DFT results

Task: estimate the HSE06 with spin–orbit coupling result for substitutional As on the Si site (site 5, 8 Ti and 1 Ge neighbors) in the amorphous Ti0.62(Si,Ge)0.38 contact film on Si0.5Ge0.5 (sample 1).
Answer: E_seg (bulk → site) -1.48 eV and n-SBH change -0.0176 eV

Task: estimate the r2SCAN (VASP, relaxed) result for Ga for Si in plane 2 (site 1, with 4 Si as neighbours) at a contact of amorphous Ti0.50Si0.50 on Si, sample 10.
Answer: E_seg (bulk → site) -0.581 eV, n-SBH change 0.322 eV and dopant-induced volume change ΔV 1.15 Å^3